DFT results

C9H8CuN4O3 [P-1] | r2SCAN+rVV10 | mean net atomic charge of Cu from Bader analysis 1.22 e | mean net atomic charge of C from Bader analysis 0.36 e | mean net atomic charge of O from Bader analysis -1.21 e | mean net atomic charge of N from Bader analysis -0.48 e | mean net atomic charge of H from Bader analysis 0.14 e
C10H22N4S2 [P21/c] | r2SCAN+rVV10 | mean net atomic charge of C from Bader analysis 0.27 e | mean net atomic charge of H from Bader analysis 0.09 e | mean net atomic charge of N from Bader analysis -1.22 e | mean net atomic charge of S from Bader analysis 0.10 e